We ran r2SCAN on PtRhO4 (P2/m) and found that its Im ε_inter at ħω = 3 eV is 6.3 and its Im ε_inter at ħω = 5 eV is 9.3.